First-principles data

## Mo2ZnO4 (space group Fd-3m), -0.75% uniaxial strain along [110]
GGA-PBEsol results
DOS near E_F (about ±0.4 eV): 0.490 states/eV per atom
E_strain: 0.218 meV/atom
uniaxial stress (+ tensile, − compressive): -0.772 GPa